Within r2SCAN+rVV10, Pnma Ni2Si(101) on I4/mmm Ba4As2O(110) is found to have a minimum distance across the interface d$_{min}$ of 2.33 angstrom and an interface dipole barrier of 3.19 eV.

Within r2SCAN+rVV10, Ta$_3$N$_5$(110) covered by Mo(110) (remark: this method failed its lab check) is found to have a W$_{sep}$ of 2.79 J m⁻², a work of adhesion W$_{ad}$ (at most 2γ_metal) of 2.79 J m⁻² and a wetting angle of 100 degrees.

Within r2SCAN+rVV10, Ag(100) grown on RuGa$_2$(111) is found to have a minimum distance across the interface d$_{min}$ of 2.49 angstrom and an interface dipole barrier of -0.41 eV.

Within r2SCAN+rVV10, P21/m HfSe3(101) on P63mc InN(10-10) is found to have a W$_{sep}$ of 1.02 J m⁻², a minimum distance across the interface d$_{min}$ of 2.08 angstrom and an interface dipole barrier of 1.11 eV.